Simulation summary

formula; symmetry; system; functional; result
Na₄SeS; No. 123; -; DFT (PBEsol); "average lattice thermal conductivity at 300 K 3.555 W/mK; κL perpendicular to c at 300 K 3.639 W/mK; c-axis κ_lat at 300 K 3.389 W/mK; mean κ_lat of the monoisotopic crystal at T = 300 K 3.582 W/mK"
CS2; Pa-3; -; DD-r2SCANH; theoretical band gap Eg 6.20 eV
Au₂RhRu; No. 119; -; OFR2; ΔHf 0.32 eV/atom
ZnBeAt₄; No. 5; -; HSE06+D3; "highest Gamma-point phonon wavenumber of the calculated cell 415.7 cm⁻¹; mixing energy relative to BeAt₂ and ZnAt₂ in the Ibam structure 7.080 meV atom⁻¹"
silicon sesquioxide (Si₂O₃); No. 14; -; MACE-MPA-0 (machine-learned potential); volume 13.1 Å3/atom
Ni₆GeAs; No. 123; in the Ni₆SnAs lattice; DFT (PBEsol); electronic DOS in a window of about ±0.2 eV centered on the Fermi energy 0.686 states/eV per atom
InLuC₃N₆; No. 161; -; rev-vdW-DF2; mixing energy relative to Lu₂C₃N₆ and In₂C₃N₆ in the R3̄c structure 6.734 meV atom⁻¹
Na₂CsBN₂; No. 139; -; PBEsol+D3(BJ); "modulus of rigidity (Hill average) 24.32 GPa; Young's modulus (Voigt–Reuss–Hill average) 63.06 GPa; C11 90.03 GPa; C12 32.35 GPa; C13 36.09 GPa"